DFT results

lanarkite-type MoO5Pb2, (110) slab
functional: DFT (r2SCAN)
surface energy: 0.3 J m-2